[ωB97M-V/C-PCM//B3LYP-D4] Sn-O scission by H3PO4(aq) in Sn(OH)3-OSn(OH)2CH3 (Sn-oxo resist cluster model), 3 extra explicit H2O, [etchant] = 1 M, incoming ligand coordinates to the metal first (remark: this method missed its lab check; includes the metal's uptake of water; the metal may hold too few waters; forms with a further bridge, which can be much lower, were left out): Gibbs energy of the reactant complex relative to the separated reactants (25 °C) = -57.9 kJ/mol, Gibbs energy of the first transition state relative to the separated reactants (Sn-O forms, 25 °C) = -40.6 kJ/mol, Gibbs energy of the product complex relative to the separated reactants (25 °C) = -91.0 kJ/mol